First-principles data

harmonic transition-state theory on optB88-vdW//rev-vdW-DF2 predicts that HCOOH(ads) → COOH(ads) + H(ads) on Mo(110) at a PhEt precoverage of 1.7 nm⁻² (1.75 nm² cell, PhEt: ethylbenzene) (remark: the same calculation in rev-vdW-DF2 missed its lab check on clean surfaces' barriers; the barrier may be too high, as the path starts above the reactants' lowest state; the search may have missed a lower arrangement of the layer; any barrier to entering the layer is left out) has a log10 γ (reaction probability per gas-phase collision with the surface, no blocking by the layer, 300 °C) of 0.0.
harmonic transition-state theory on optB88-vdW//rev-vdW-DF2 predicts that the reaction RuO2* → RuO* + O* on Ru(0001) precovered with 3.9 C per nm² (1.02 nm² cell) (remark: the same calculation in rev-vdW-DF2 missed its lab check on clean surfaces' barriers; the search may have missed a lower arrangement of the layer; any barrier to entering the layer is left out) has a log10 γ (reaction probability per gas-phase collision with the surface, no blocking by the layer, 300 °C) of 0.0.
harmonic transition-state theory on r2SCAN+rVV10//rev-vdW-DF2 gives the reaction Rh(C2H4)2(Cp)* → Rh(cyclo[CCHCHCHCH])(C2H4)2* + H* on Rh(111) precovered with 3.8 NH per nm² (1.57 nm² cell) (remark: the same calculation in rev-vdW-DF2 missed its lab check on clean surfaces' barriers; any barrier to entering the layer is left out; the slab's lower magnetic state isn't used; may be too fast, as any rise to the separated fragments isn't counted) a log10 γ (reaction probability per gas-phase collision with the surface, no blocking by the layer, 300 °C) of 0.0.